With r2SCAN meta-GGA, we obtain for Fe2NiB3 in R32 (remark: doubtful: a missing or small moment may come from starting with too little spin, or none) a formation enthalpy of 0.1 eV per atom.

With rMS-RPBEl, we obtain for Sr2PtAg intermetallic in R3m (remark: doubtful: it includes the strain energy of another functional's geometry) a formation enthalpy of -0.4 eV per atom.

Calculations on Hf5Pt3 intermetallic in P4/mmm with PET-OMat-S (machine-learned potential) yield a formation enthalpy of -0.8 eV per atom.

With r²SCAN-L, we obtain for Ti3TaCo4Al4 in Pmm2 (remark: doubtful: it includes the strain energy of another functional's geometry) a formation enthalpy of -0.3 eV per atom.